Computed values

Formula & Space group & Case & Method & Result \\
\hline
NbRuFeIn & No. 216 & - & DFT-PBEsol & density of states within about 0.2 eV of the Fermi level 0.260 states/eV per atom; mean Fermi velocity 1.983 10⁵ m/s; shear modulus (Hill average) 96.39 GPa; Young's modulus (Hill average) 252.6 GPa; elastic constant C11 339.3 GPa; elastic constant C12 163.1 GPa \\
SnCdTeSe & P4/mmm & at 2 GPa & DFT-PBEsol & density of states within about 0.2 eV of the Fermi level 0.181 states/eV per atom; mean Fermi velocity 7.779 10⁵ m/s \\
Mg2CuAl & P63/mmc & - & TPSS & density of states within about 0.2 eV of the Fermi level 0.308 states/eV per atom \\
B2 TaRu & - & P = 1.5 GPa & DFT (r2SCAN) & density of states within about 0.2 eV of the Fermi level 1.506 states/eV per atom; mean Fermi velocity 3.501 10⁵ m/s \\
Ta$_2$Se & No. 129 & -3% biaxial strain parallel to (001) & vdW-DF & density of states within about 0.2 eV of the Fermi level 0.716 states/eV per atom \\
CaVCrB6 & Imm2 & -1.6% biaxial strain in the (001) plane & HSE12s & density of states within about 0.2 eV of the Fermi level 0.295 states/eV per atom; energy relative to the unstrained cell 7.179 meV/atom; mean in-plane stress, positive in tension -8.050 GPa \\
ScMn2B6 & Immm & on the lattice of YMn2B6 & DFT (r2SCAN) & density of states within about 0.2 eV of the Fermi level 0.331 states/eV per atom; spin polarisation near the Fermi level -17.04 %; largest spin moment on one atom 1.972 μB \\
TaMn$_2$B$_4$ & No. 71 & - & DFT-PBEsol & density of states within about 0.2 eV of the Fermi level 0.353 states/eV per atom; spin polarisation near the Fermi level -18.26 %; largest spin moment on one atom 1.908 μB; magnetocrystalline anisotropy (positive for an easy axis) -0.130 meV/atom; magnetocrystalline anisotropy per volume (positive for an easy axis) -2.422 MJ/m³; orbital moment of the most magnetic element 0.020 μB \\
SnHfS3Te & P3m1 & on the lattice of SnPtS3Te & r2SCAN+rVV10 & density of states within about 0.2 eV of the Fermi level 0.238 states/eV per atom \\
HfTe & No. 187 & - & DFT (LDA) & density of states within about 0.2 eV of the Fermi level 0.114 states/eV per atom \\
UPS & No. 129 & - & DFT (r2SCAN) & density of states within about 0.2 eV of the Fermi level 0.728 states/eV per atom; spin polarisation near the Fermi level 77.66 %; shear modulus (Hill average) 62.29 GPa; Young's modulus (Hill average) 152.8 GPa; elastic constant C11 179.1 GPa; elastic constant C12 60.32 GPa \\
Ag$_4$Ni$_4$Bi & No. 139 & constrained to the Ag$_4$Cd$_4$Bi lattice & hybrid DFT (HSE06) & density of states within about 0.2 eV of the Fermi level 0.339 states/eV per atom; spin polarisation near the Fermi level -5.52 %; largest spin moment on one atom 1.046 μB \\
TiW$_4$ & No. 87 & - & WC & density of states within about 0.2 eV of the Fermi level 0.566 states/eV per atom \\
Au$_5$Zn$_3$ & No. 123 & P = 5 GPa & HISS & density of states within about 0.2 eV of the Fermi level 0.175 states/eV per atom \\
YAgGa & No. 12 & - & DFT-PBEsol & density of states within about 0.2 eV of the Fermi level 0.500 states/eV per atom; shear modulus (Hill average) 43.59 GPa; Young's modulus (Hill average) 112.0 GPa; Poisson's ratio (Hill average) 0.285; longitudinal speed of sound in a polycrystal 4.476 km/s; transverse speed of sound in a polycrystal 2.454 km/s \\
CrIr$_2$Zn & No. 123 & - & DFT (r2SCAN) & density of states within about 0.2 eV of the Fermi level 0.643 states/eV per atom; mean Fermi velocity 5.103 10⁵ m/s; shear modulus (Hill average) 129.3 GPa; Young's modulus (Hill average) 332.1 GPa; elastic constant C11 516.7 GPa; elastic constant C12 105.5 GPa \\
Y$_2$W & No. 139 & - & AM05 & density of states within about 0.2 eV of the Fermi level 1.499 states/eV per atom; mean Fermi velocity 3.274 10⁵ m/s \\
GdCoGe$_3$ & No. 65 & - & hybrid DFT (HSE06) & density of states within about 0.2 eV of the Fermi level 0.275 states/eV per atom; spin polarisation near the Fermi level -18.29 %; largest spin moment on one atom 7.068 μB; energy relative to the I4mm structure -14.59 meV/atom \\
Co$_2$Fe$_5$Pd & No. 44 & - & DFT-PBEsol & density of states within about 0.2 eV of the Fermi level 1.323 states/eV per atom; spin polarisation near the Fermi level -52.43 %; largest spin moment on one atom 2.760 μB \\
Hf$_4$AlC$_2$Se & No. 187 & +1.5% biaxial strain parallel to (0001), zero out-of-plane strain & SG4 & density of states within about 0.2 eV of the Fermi level 0.190 states/eV per atom; energy relative to the unstrained cell 8.320 meV/atom; mean in-plane stress, positive in tension 5.494 GPa \\
Ti$_5$Co$_3$ & No. 123 & P = 12 GPa & DFT-PBEsol & density of states within about 0.2 eV of the Fermi level 0.854 states/eV per atom; spin polarisation near the Fermi level 0.58 %; largest spin moment on one atom 0.261 μB \\
Pd$_2$AgCu$_2$In & No. 187 & P = 4 GPa & hybrid DFT (HSE06) & density of states within about 0.2 eV of the Fermi level 0.246 states/eV per atom \\
Fe$_5$Pt$_2$ & No. 12 & constrained to the Fe$_5$Co$_2$ lattice & DFT (LDA) & density of states within about 0.2 eV of the Fermi level 1.177 states/eV per atom; spin polarisation near the Fermi level 0.67 %; largest spin moment on one atom 2.295 μB \\
Pt$_2$ZnPb$_2$ & No. 164 & constrained to the Pt$_2$ZnGa$_2$ lattice & DFT (LDA) & density of states within about 0.2 eV of the Fermi level 0.446 states/eV per atom \\